Computed values

Crystal	Space group	Case	Functional	Remark	Result	observed
tantalum molybdenum rhenium sulfide (Ta2MoReS8)	Cm	-	PBEsol	doubtful	electronic density of states near the Fermi level (within about 0.4 eV) 0.240 states/eV per atom	-
ReFeAs	P-62m	at 10 GPa	PBE	-	mean atomic volume 12.7 Å3/atom	-
Mg2Pt2TlHgSi2	P3m1	+2.4% biaxial strain in the (0001) plane	PBE	-	cell length a 4.306 Å; unit-cell edge length c 21.25 Å; density 8.756 g/cc; average nearest-neighbour interatomic distance 2.709 Å; minimum first-shell distance around Tl 3.199 Å; longest Tl bond length in the first coordination shell 3.793 Å	-
barium titanium vanadium sulfide (Ba2TiVS6)	P-3m1	-	optB88-vdW	doubtful	electronic density of states near the Fermi level (within about 0.2 eV) 0.289 states/eV per atom	-
ordered MoS1.5Te0.5	P3m1	-	PBE	doubtful: it includes the strain energy of another functional's geometry	enthalpy of formation -0.68 eV atom⁻¹	-
wurtzite HgTe	-	-	PBE	doubtful	polycrystalline shear modulus in the Voigt-Reuss-Hill approximation 9.06 GPa; Hill-averaged Young's modulus 25.36 GPa; c33 67.48 GPa; c44 6.64 GPa; transverse sound velocity vt of the polycrystalline aggregate 1.104 km s⁻¹; Debye temperature derived from elastic moduli 112.0 K	HgTe (F-43m): shear modulus 14.6 GPa (290 K, Hill average from single-crystal stiffnesses), Young's modulus 39.4 GPa (290 K, Hill average from single-crystal stiffnesses), Debye temperature 138 K
ordered Zr0.75Ti0.25S2	Pmm2	-	r2SCAN	-	enthalpy of formation -1.64 eV atom⁻¹	-
intermetallic RuAl	P-6m2	-	PBE	-	enthalpy of formation -0.46 eV atom⁻¹	RuAl (Pm-3m): formation enthalpy -120 kJ/mol, or -0.64 eV/atom
Zr3GeO8	I-42m	-	PBEsol	-	cell length a 5.000 Å; unit-cell edge length c 10.43 Å; density 6.042 g/cc; average nearest-neighbour interatomic distance 1.945 Å	a = 5.005, c = 10.55 Å (neutron diffraction)
potassium sodium nickel fluoride (KNaNiF4)	Fmm2	under biaxial strain of -1.5% in the (001) plane, other dimensions fixed	CHGNet 0.3.0 (machine-learned potential)	-	elastic strain energy 2.486 meV/atom; mean in-plane normal stress in the tension-positive convention -2.055 GPa	-
Ca2FeSbO6	P21/m	-	PBE+U	-	largest single-site spin moment (m_max) 4.270 μ_B	-
Ti2CN	P3m1	-	PBE	-	mean atomic volume 9.9 Å3/atom	-
ordered Ta0.75Nb0.25S2	Pmm2	biaxially strained by -0.5% in the (010) plane	PBE+D3(BJ)	doubtful	electronic density of states near the Fermi level (within about 0.4 eV) 0.621 states/eV per atom	-
intermetallic Co2NiAg	I4/mmm	-	PET-OMat-S (machine-learned potential)	-	mean atomic volume 12.6 Å3/atom	-
intermetallic Ti2CdPb	Pmmm	under biaxial strain of +1.5% in the (001) plane, other dimensions fixed	PET-OMAD-S (machine-learned potential)	without LO-TO splitting	highest phonon wavenumber at q = 0 (without LO–TO splitting) 202 cm⁻¹	-
alpha-Ti	P63/mmc	-0.5% biaxial strain in the (0001) plane	MACE-MPA-0 (machine-learned potential)	-	lowest q = 0 optical phonon frequency ν_opt (minus sign if imaginary) 112.5 cm⁻¹	-